Calculated properties

1. HfZrTiGeO8 [P222]: HSE06 (remark: doubtful: it includes the strain energy of another functional's geometry) energy of mixing from HfZrTi2O8 and HfZrGe2O8 in the P422 structure -13.84 meV/atom